First-principles data

Within PBEsol, with HSE06's band energies, barium zincate [P3_121, trigonal] (carriers: electrons) is found to have an acoustic-phonon resistivity share ρac/ρ for electrons (nearest 5%) of 5 % and an n-type density-of-states effective mass from HSE06 bands of 0.39 m0.